Task: estimate the binary-encounter-Bethe (BEB) theory on G0W0 levels//ωB97X-D3(BJ) result for gaseous CH2Ph (name: benzyl radical) (remark: not checked against measurements).
Answer: peak position of the electron-impact ionization cross section 71 eV

Q: What does RPBE give for the Ta-doped Σ3 (111)[11̄0] coherent twin grain boundary of fcc Rh (1.33 solutes per nm² of boundary) (remark: the same calculation in r2SCAN missed its lab check)?
A: The strongest-binding-site segregation energy, relative to the most stable site in bulk Rh (negative if bound) is -0.07 eV.

Q: What does HSE06-D3(BJ)//r²SCAN+rVV10 give for the reaction N-SiH2(SiH3)* + NH3 → N-SiH2(NH2)* + SiH4 (co-reactant's ligand exchange; following N-H* + Si3H8 → N-SiH2(SiH3)* + SiH4; the grafted Si is bonded to one NH of the surface) on β-Si3N4(0001) with 6.0 NH2 and 6.0 NH per nm² (1.50 nm² cell)?
A: The post-reaction slab LUMO (vs. vacuum, any volatile product removed) is -0.80 eV.

Q: What does HSE06+D3(BJ)//r²SCAN+rVV10 give for a 4-atom Cu cluster on bare Ge(100), with buckled dimers (p(2×2)) (lowest form found, unreacted with the surface) (remark: the same calculation in r2SCAN+rVV10 missed its lab check; includes a change of depth between the clusters)?
A: The energy to split into supported clusters of 2 and 2 atoms is -0.21 eV.

Task: estimate the HSE06 on r²SCAN geometries result for an O atom (bonded to 3 In at 2.15 Å) in amorphous ternary oxide containing indium and gallium in a mole ratio of 1 to 1 (melt-quench model no. 6, without defects) (remark: such values missed their lab check; a learned potential made the glass).
Answer: nuclear quadrupole coupling constant C_Q of ¹⁷O 2.90 MHz

Task: estimate the DD-RSH-CAM + a hydrogenic model with r²SCAN's band mass result for Mg_Al in luzonite Ga₀.₇₅Al₀.₂₅As (P4̄3m) (ordered alloy) (remark: this method missed its lab check).
Answer: transition level ε(0/−1) measured from the VBM 0.04 eV and transition level ε(0/−1) measured down from the CBM 1.85 eV

Task: estimate the HISS result for Cl on O's site in amorphous In-Ga-Zn oxide (In:Ga:Zn = 3:1:1) (remark: a learned potential made the glass; not checked against measurements; a lower hop is often missed; one hop doesn't show how mobile it is).
Answer: site-to-site standard deviation of the lowest single-hop migration barrier of Cl in charge state +1 0.86 eV

Task: estimate the HSE06 on r²SCAN geometries result for an O atom (bonded to 3 In and 1 Zn; 3.29 Å from the defect) at an O vacancy holding one H (charge +1; as H on metal; the missing O was bonded to 4 In and 1 Zn; nearest metals Zn at 2.1 Å, In at 2.3 Å, In at 2.3 Å, In at 2.5 Å and In at 2.7 Å) in amorphous ternary oxide containing indium and zinc in a mole ratio of 2 to 1 (remark: such values missed their lab check; a learned potential made the glass).
Answer: nuclear quadrupole coupling constant C_Q of ¹⁷O 5.22 MHz

Q: What does r²SCAN+rVV10//rev-vdW-DF2 give for the reaction Co(Me-amd)2* → Co(Me-amd)* + Me-amd* on Co(0001) (Me-amd: N,N'-dimethylacetamidinate) (remark: the same calculation in rev-vdW-DF2 missed its lab check; its magnetic state may differ from rev-vdW-DF2's; may be bound too weakly, as this method favours another spin)?
A: The reaction barrier measured from the adsorbed reactant is 0.67 eV and the saddle-point energy with respect to the gaseous reactant is -2.89 eV.

Task: estimate the optB88-vdW//rev-vdW-DF2 result for the reaction 3/2 ScCp2Cl(g) + SiH4(g) → ScSi(s) + 1/2 ScCl3(g) + 3 CpH(g) + 1/2 H2(g) (remark: this method missed its lab check, putting depositions too far uphill).
Answer: electronic reaction energy ΔEr 2.62 eV, reaction free energy at 200 °C with each gas at 1 bar 1.57 eV, reaction free energy at 300 °C with each gas at 1 bar 1.34 eV and reaction free energy at 400 °C with each gas at 1 bar 1.12 eV

Task: estimate the RPBE at r²SCAN's lattice result for a vacancy of Zn next to interstitial H in zinc-blende ZnS (F-43m) (charge -1, C3v symmetry, local vibrational mode: the 2nd highest of 3, a bend or wag of H across its bond to S, 2-fold degenerate).
Answer: harmonic mode frequency ω (64-site supercell, Brillouin zone sampled at one point) 559 cm^-1

Q: What does DD-PBE0 give for amorphous gallium zinc oxide (Ga:Zn = 2:1 in atomic ratio) with interstitial fluorine (at a site where it rests at charge -1 as a fluoride ion, with F bonded to Ga at 1.84 Å, Fermi level at the conduction band minimum, against ½F2) (remark: a learned potential made the glass; not checked against measurements; one site in one model)?
A: The energy of formation for charge state -1 is -3.85 eV.

Task: estimate the r²SCAN with HSE06 band edges result for Ca on Ba's site in tetragonal BaTiO3 (P4mm) (remark: the perfect host is probably unstable at 0 K; the carriers may be the host's own; a charge may not be stable).
Answer: upper limit of the stable charge-state range 2 e

Task: estimate the optB86b-vdW result for a bilayer of SnSSe (S-Sn-Se from the bottom) on GaSe midway between AbbA BcA and AbbA CaB stacking (stacking sequence read from the bottom up, capital letters denote anions, lattice-matched by strain) (remark: not checked against measurements; sensitive to the choice of valence shells).
Answer: stacking energy ΔE referenced to AbbA BcA 21.56 meV per unit cell and interlayer gap Δz between the interfacial atomic planes 3.173 angstrom

Task: estimate the r²SCAN+rVV10 result for the etch step F2(g) → 2 F (together on a further Si), with the surface's Si-Si and Si-H parted, and Si-H formed (the first reaction of F2 near the Si-Si dimer bond of (*Si)2(*SiH)SiF) on Si(100)-(2×1), with one H on each dimer atom (1.18 nm² cell) (remark: not checked against measurements; other bonds change too).
Answer: energy of reaction, separated reactants to product -7.51 eV

Q: What does ωB97M-V/SMD//B3LYP-D4 give for the aqueous TaO(OH)₂-OTaO(OH)₂ + OH⁻ reaction (Ta–O cleavage, Ta₂O₅ cluster model) (explicit solvation by 4 extra waters, 1 molar etchant, hydrolytic mechanism) (remark: this method missed its lab check; includes the metal's uptake of water; the metal may hold too few waters; forms with a further bridge, which can be much lower, were left out)?
A: The electronic energy ΔE of the prereaction complex referenced to the free reactants is -231.2 kJ/mol, the ZPE-uncorrected electronic energy of the Ta–O scission saddle point relative to the separated-reactant limit is -181.3 kJ/mol and the electronic energy change from the isolated reactants to the product complex is -190.5 kJ/mol.

Task: estimate the DD-r²SCAN result for C_O–Va_O in low quartz (SiO₂) (μ_tot(q = +2) = 0 μB, μ_tot(q = +1) = 1 μB) (remark: an unsure charge correction; such values missed their lab check).
Answer: photoluminescence linewidth at 0 K for recombination of a conduction-band electron with the defect in charge state +2 0.69 eV and PL FWHM (0 K, hole capture, initial charge +1) 0.63 eV

Q: What does r²SCAN+rVV10//rev-vdW-DF2 give for the SiH₃CH₃* → SiH₂CH₃* + H* elementary reaction on Si-terminated PtSi ((011) facet, axes b < a < c) with an Pt precoverage of 17.7 per nm² (simulation cell of 1.58 nm² in the surface plane) (remark: the same calculation in rev-vdW-DF2 missed its lab check on clean surfaces' barriers; an adsorbed state may be short-lived; no saddle was found on the path)?
A: The energy of the highest point on the proposed reaction path with respect to the isolated adsorbed products is 1.33 eV.

Q: What does PBEsol at r²SCAN's lattice give for Be_Ga–Ga_Sb in GaSb (charge -1, C3v symmetry, local vibrational mode: the highest of 2 found about its light atoms, 2-fold degenerate)?
A: The harmonic mode frequency ω (64-site supercell, Brillouin zone sampled at one point) is 483 cm^-1.

Q: What does r2SCAN give for interstitial Be in BN (F-43m) (in the lowest form on its migration path) (remark: not checked against measurements)?
A: The relaxation volume for q = +2, EF at the VBM is 6.8 Å3 and the relaxation volume in charge state +2 with the Fermi level at the conduction band minimum is 7.8 Å3.

Q: What does G0W0@ωB97X-D3(BJ)//ωB97X-D3(BJ) give for gaseous SnH(OH)2 (name: hydridodihydroxotin) (remark: not checked against measurements)?
A: The binding energy of occupied level 13 counted down from the HOMO, degenerate levels counted once is 17.8 eV, the binding energy of occupied level 14 counted down from the HOMO, degenerate levels counted once is 30.0 eV and the binding energy of occupied level 15 counted down from the HOMO, degenerate levels counted once is 30.4 eV.

Q: What does r²SCAN+rVV10 give for a regular Si-N bond near the interface of Si3N4 on Si(001) (1.7 Å into the amorphous Si3N4 from interface 2, total charge 0, reaction: among the atoms of Si-N + H2, a step that breaks H-H and forms Si-H and N-H) (remark: one path at one site in one model; a more direct path may be much lower; not checked against measurements)?
A: The forward energy barrier is 2.45 eV and the reverse activation energy is 1.16 eV.

Q: What does r2SCAN give for an O atom (bonded to 3 Ga; 3.43 Å from the defect) at interstitial H (charge -1; as H on metal; nearest metals Zn at 1.6 Å, In at 1.9 Å, Zn at 2.5 Å, Ga at 3.5 Å and Ga at 3.5 Å) in amorphous-phase InGaZnO₄ (remark: such values missed their lab check; a learned potential made the glass; usually not the lowest form at this charge)?
A: The nuclear quadrupole coupling constant C_Q of ¹⁷O is 3.80 MHz and the quadrupole asymmetry parameter η is 0.07.

Task: estimate the B3LYP-D4/C-PCM result for the third transition state in the aqueous cleavage of the Si-N bond of Si(NH2)F2-N(SiH3)2 (a cluster model of silicon nitride) by two HF (3 further explicit waters, etchant at 1 mol/L, its parts already together, associative path; at this point: 2 H transfers).
Answer: Si-N bond distance (bond to the leaving group) 1.910 angstrom and imaginary frequency (absolute value) 498 cm^-1

Q: What does HSE06 give for C_Al–Zn_Al in α-Al₂O₃ (R3̄c) (charge -1, spin 1/2, about C1 symmetry, nucleus: O with 1 C at 1.40 Å and 3 Al at 1.97 to 2.12 Å, 1.4 Å from the atom with the most spin)?
A: The ¹⁷O A_iso is -16.4 MHz, the ¹⁷O anisotropic HFCC A_aniso (A∥ = A_iso + 2A_aniso) is -12.4 MHz, the ¹⁷O quadrupole coupling constant is -8.64 MHz, the η is 0.26, the Voronoi spin population of the atom is 0.061 electrons and the integrated s spin density inside the atomic PAW sphere is 0.002 electrons.

Q: What does r²SCAN on HSE06 geometries give for Ge_Ga–Li_Ga in GaN (charge 0, spin 1/2, about Cs symmetry, nucleus: N with 3 Ga at 1.94 Å, with the most spin) (remark: in a test radical the isotropic part was over 25% off the all-electron value)?
A: The a_iso(¹⁴N) is 50.0 MHz and the ¹⁴N anisotropic hyperfine constant b (A∥ = a + 2b) is 33.9 MHz.

Q: What does r²SCAN on r²SCAN+rVV10 geometries give for one N2 molecule in amorphous TiO2 (at one cell's lowest site, centred 2.51 Å from the nearest atom of the undisturbed glass, closest contact N to O 2.66 Å) (remark: not checked against measurements; a learned potential made the glass)?
A: The insertion energy (from the gas phase, negative when bound) is 0.68 eV.

Task: estimate the r2SCAN result for Al on Zn's site next to Na on Zn's site in wurtzite ZnO (P63mc) (charge 0, C1 symmetry).
Answer: mean separation of the defect's aluminum atom from 4 neighbouring oxygen atoms 1.784 angstrom and total magnetic moment (spin contribution) 0 μ_B

Q: What does r2SCAN give for Sn on Ga's site at the As core of the perfect 60° dislocation in GaAs (F4̄3m) (Burgers vector 1/2⟨110⟩, line along ⟨110⟩, glide plane (111), core structure: glide set, with a 5/7 ring and a single period, one defect per 16.0 Å of line) (remark: this method missed its lab check in Si; includes the potential of a charged line, which depends on the cell)?
A: The Eb to the dislocation (q = +1, Eb > 0 attractive) is 0.29 eV.

Q: What does r2SCAN give for an O atom (bonded to 1 In and 2 Ga; 2.84 Å from the defect) at interstitial H (charge +1; as a hydroxyl; nearest metals Ga at 2.4 Å, Ga at 2.5 Å, In at 3.0 Å, Ga at 3.2 Å and Ga at 3.3 Å) in amorphous In-Ga oxide (In:Ga = 1:2) (remark: such values missed their lab check; a learned potential made the glass; includes a lasting rearrangement of the glass)?
A: The nuclear quadrupole coupling constant C_Q of ¹⁷O is 5.50 MHz and the quadrupole asymmetry parameter η is 0.62.

Task: estimate the HSE06 result for an O-vacancy defect close to the Al₂O₃-on-GaAs(001) interface (GaAs termination: As) (a-Al₂O₃, 2.5 Å from interface 1 = upper As-terminated GaAs(001) surface in contact with Al₂O₃, 3×Al coordination) (remark: one site in one model).
Answer: integrated spin density in charge state +2 0.00 μ_B and shortest Al-Al distance across the vacancy in charge state +2 3.08 angstrom

Task: estimate the HSE06 ΔSCF on r²SCAN+rVV10 geometries result for a surface O atom (bonded to 3 Zr, and to Hf of the adsorbate; 1.0 Å below the adsorbate-free surface's top heavy atom) beside the adsorbed product of the step O-Hf(NEtMe)3* + H2O → O-Hf(NEtMe)2(OH)* + HNEtMe (earlier: Hf(NEtMe)4 binds at O-H and loses NEtMe as HNEtMe) on monoclinic ZrO₂(1̄11) hydroxylated to 4.5 bridged OH groups/nm² (surface coverage 0.75 nm⁻²) (remark: its lab check passed, but had no case like this; the product may have lower forms).
Answer: binding energy Eb of the oxygen 1s level with respect to the vacuum level of the surface without adsorbates (calibrated to one measured line) 534.63 eV and O 1s BE shift from the substrate signal 0.00 eV